Computed values

| Compound | Symmetry | Theory | Result |
|---|---|---|---|
| tetragonal MnCa2F6 | P42/mnm, no. 136 | r²SCAN+U | calculated direct gap Eg^dir 4.44 eV |
| monoclinic Ba6As3P | P21/c, no. 14 | HSE06 hybrid DFT | calculated direct gap Eg^dir 1.29 eV; calculated fundamental gap including spin–orbit effects 1.29 eV |
| triclinic C12H10ClIN2 | P-1, no. 2 | r²SCAN+rVV10 | calculated direct gap Eg^dir 1.86 eV; calculated fundamental gap including spin–orbit effects 1.64 eV |
| monoclinic IrK2Cl4F2 | C2/m, no. 12 | r2SCAN meta-GGA | calculated direct gap Eg^dir 0.40 eV |
| triclinic VSn2BaF8 | P-1, no. 2 | HSE06 hybrid DFT | calculated direct gap Eg^dir 2.06 eV; calculated fundamental gap including spin–orbit effects 1.98 eV |
| monoclinic CrCsP2Se7 | C2, no. 5 | r²SCAN+rVV10 | calculated direct gap Eg^dir 1.73 eV |
| trigonal AlCdAgF6 | P-31c, no. 163 | HSE06 hybrid DFT | calculated direct gap Eg^dir 4.07 eV; calculated fundamental gap including spin–orbit effects 3.98 eV |
| monoclinic C6H5Ag2ClO5S | P21/c, no. 14 | HSE06 hybrid DFT | calculated direct gap Eg^dir 3.60 eV; calculated fundamental gap including spin–orbit effects 3.59 eV |
| monoclinic Zn2Na3KGe2 | Pm, no. 6 | HSE06 hybrid DFT | calculated direct gap Eg^dir 0.62 eV; calculated fundamental gap including spin–orbit effects 0.18 eV; calculated minimum direct band gap with spin-orbit coupling 0.62 eV |
| Sr2BiGaSe5 | Cmc21 | HSE06 hybrid DFT | calculated direct gap Eg^dir 1.97 eV; calculated fundamental gap including spin–orbit effects 1.58 eV; calculated minimum direct band gap with spin-orbit coupling 1.83 eV |
| tetragonal PaGaS4 | I41/amd, no. 141 | HSE06 hybrid DFT | calculated direct gap Eg^dir 1.85 eV; calculated fundamental gap including spin–orbit effects 1.79 eV; calculated minimum direct band gap with spin-orbit coupling 1.79 eV |
| orthorhombic Ba3Zn2B3O9F | Pnma, no. 62 | HSE06 hybrid DFT | calculated direct gap Eg^dir 5.42 eV; calculated fundamental gap including spin–orbit effects 5.43 eV |
| orthorhombic Nb2YCaO7 | Imma, no. 74 | HSE06 hybrid DFT | calculated direct gap Eg^dir 1.29 eV |
| Ba5Co5O13F | Cc | HSE06 hybrid DFT | calculated direct gap Eg^dir 2.00 eV |
| triclinic C10H22Cl6Ga2Se2 | P-1, no. 2 | r²SCAN+rVV10 | calculated direct gap Eg^dir 4.74 eV |
| tetragonal SnGe2As4 | P-42m, no. 111 | HSE06 hybrid DFT | calculated direct gap Eg^dir 0.49 eV; calculated fundamental gap including spin–orbit effects 0.45 eV; calculated minimum direct band gap with spin-orbit coupling 0.45 eV |
| orthorhombic Rb3PO4 (rubidium phosphate) | Pnma, no. 62 | r2SCAN meta-GGA | calculated direct gap Eg^dir 4.42 eV |
| rhombohedral Pu2ClF4 | R-3m, no. 166 | HSE06 hybrid DFT | calculated direct gap Eg^dir 0.11 eV |
| tetragonal PbCsI2Br | I4/mcm, no. 140 | HSE06 hybrid DFT | calculated direct gap Eg^dir 2.15 eV; calculated fundamental gap including spin–orbit effects 0.88 eV; calculated minimum direct band gap with spin-orbit coupling 0.88 eV |
| tetragonal Np2BaRb2O7 | I4/mmm, no. 139 | HSE06 hybrid DFT | calculated direct gap Eg^dir 3.00 eV |
| trigonal UInLiBr6 | P-31c, no. 163 | HSE06 hybrid DFT | calculated direct gap Eg^dir 2.26 eV |
| trigonal TaNpNaO6 | P-31c, no. 163 | HSE06 hybrid DFT | calculated direct gap Eg^dir 3.78 eV |
| Sr6BiFe(BO3)6 | R-3 | HSE06 hybrid DFT | calculated direct gap Eg^dir 3.30 eV; calculated fundamental gap including spin–orbit effects 3.22 eV |
| monoclinic CrGa2InSe6 | C2/c, no. 15 | HSE06 hybrid DFT | calculated direct gap Eg^dir 1.23 eV |